When near-interface trivalent germanium (two Ge back bonds, one O back bond), GeO<sub>2</sub> on Ge(001) (0.9 Å into the Ge from interface 1, total charge +1, reaction: Ge-H → bare Ge + H in a nearby bond) is calculated with HISS (remark: one path at one site in one model; not checked against measurements), the energy of the transition state relative to the neutral passivated site alone and a hole at the valence edge of Ge is 2.47 eV.